{"formula": "yttrium-substituted tetragonal ZrO2 (P42/nmc) with a cation doping level of 6.25%, a compensating vacancy concentration of 1.56% of O sites and sequential dopant filling of adjacent cation layers parallel to (010) of the ferroelectric phase", "case": "Zr30Y2O63 periodic cell, no epitaxial constraint, relaxed lattice", "xc": "GGA-PBEsol", "shortest edge of the pseudocubic cell [Å]": 5.087, "middle edge of the pseudocubic cell [Å]": 5.089, "longest edge of the pseudocubic cell [Å]": 5.163}